| crystal | space group | system | functional | remark | E_sol relative to the pure solute element [eV] |
|---|---|---|---|---|---|
| B20 CoSi | P213 | dilute Al solute | r²SCAN | it replaces Si; with a chemical potential of -0.96 eV for the replaced atom | -0.91 |
| rock-salt ZrN | Fm-3m | dilute Nb solute on Zr's site | r²SCAN | with a chemical potential of -2.72 eV for the replaced atom | -1.13 |
| cubic YB12 | Fm-3m | Cu in dilute solid solution | r²SCAN | it replaces Y; with a chemical potential of -3.45 eV for the replaced atom | 2.71 |
| Ba2In | Pnma | dilute Ga solute | r²SCAN | it replaces In; with a chemical potential of -1.0 eV for the replaced atom | -0.66 |
| 1T'-MoTe2 | - | La in dilute solid solution | r2SCAN+rVV10 | it replaces Mo; with a chemical potential of -0.87 eV for the replaced atom | -1.50 |
| cubic NiSi2 | Fm-3m | dilute B_Si | r²SCAN | with a chemical potential of -0.1 eV for the replaced atom | 1.31 |
| B2 CoGa | Pm-3m | dilute Ba solute | r²SCAN | it replaces Ga; with a chemical potential of -0.38 eV for the replaced atom | 5.73 |
| ε-HfH2 | - | Al in dilute solid solution | r²SCAN | it replaces Hf; with a chemical potential of -0.38 eV for the replaced atom | 3.18 |